Formula & Space group & Case & Functional & Result \\
\hline
Ca$_2$TiCrO$_6$ & P4/mmm, No. 123 & - & DFT (PBEsol) & density 4.219 g/cm³; mean distance to the nearest neighbour 2.037 Å; lattice constant a 5.365 Å; lattice constant c 3.775 Å; mean distance from the Cr site to its 6 nearest neighbours 1.877 Å \\
Hf$_2$Sn$_3$O$_{10}$ & Cmmm, No. 65 & - & DFT (PBEsol) & calculated band gap 2.0 eV \\
ZrSiC$_2$ & P3m1, No. 156 & +0.8% biaxial strain in the (0001) plane & PET-OMat-S (machine-learned potential) & volume 14 Å³/atom \\
AlGa$_2$P$_3$ & I$\bar{4}$m2, No. 119 & - & PBE0@PBE & calculated smallest direct gap 3.128 eV \\